r2SCAN predicts that Sc4HfN5 (scandium hafnium nitride) [Immm] has an elongation of the equilibrium crystal shape of 1, a Wulff shape flatness of 1.004, an area-weighted mean surface energy from the Wulff construction of 1.47 J m-2, a 5 nm particle formation energy of -2.030 eV per atom and a sphericity of the Wulff shape of 0.81.